compound  symmetry  system  theory  remark  result  observed
Cs2CdCl3I  I4mm  -  DFT (LDA)  -  mean electron mass 0.45 m_e  -
ZrNb2WP4  Pmm2  -  PET-OMat-S (machine-learned potential)  -  volume 16.3 Å³/atom  -
LiBeSb  P6₃mc  -  hybrid DFT (HSE06)  -  calculated smallest direct gap 1.753 eV  -
ScTlSnBr₆  P312  [11̄00] axis strained uniaxially by +1.5%  DFT (PBEsol)  -  mean electronic relative permittivity 4.693; long-wavelength refractive index (mean over directions) 2.166  -
tungstenite (WS₂)  P6₃/mmc  under uniaxial strain of +3% in the [112̄0] direction, other dimensions fixed  GAM  -  calculated band gap 0.95 eV  unstrained WS2 (P63/mmc): band gap = 1.3 eV (approximate)
La3Ga2  I4/mmm  +1.5% biaxial strain in the (001) plane  HSEsol  -  calculated band gap 0.00 eV  -
Sr₃Al₂S₆  I4/mmm  -  vdW-DF-cx  -  volume 23.2 Å³/atom  -
MnAu₂Ga  Fm3̄m  under uniaxial strain of +2.4% in the [110] direction, other dimensions fixed  DFT (PBEsol)  without LO-TO splitting  top optical phonon 168 cm-1  -
V3Pd  Cmmm  -  SevenNet-l3i5 (machine-learned potential)  -  bulk modulus 190 GPa  -
ZrTiAs2  P63mc  -  r2SCAN+D3(BJ)  -  energy of formation -1.23 eV/atom  -
Ti₃Mg₂  R3̄m  -  r2SCAN+D3(BJ)  -  net moment 0.44 μB/atom  -
Fr₂MnI₄Cl₂  I4/mmm  -  DFT (PBEsol)  -  net moment 0.36 μB/atom  -
SrCuTeF  P4/nmm  [100] axis strained uniaxially by -2.4%  rev-vdW-DF2  -  energy relative to the unstrained cell 2.384 meV/atom; uniaxial stress, positive in tension -1.827 GPa  -
YTiB₄  P6/mmm  in the YZrB₄ lattice  DFT (r2SCAN)  -  mean distance to the nearest neighbour 2.118 Å; mean distance from the Ti site to its 12 nearest neighbours 2.471 Å  -
TaSi₂  Fddd  under +6.75% shear between [100] and [001]  DFT (PBEsol)  without LO-TO splitting  top optical phonon 438 cm-1  -
CdTe  R3m  -  DFT (r2SCAN)  -  lowest optical phonon at the zone centre (negative if imaginary) 21.12 cm⁻¹  -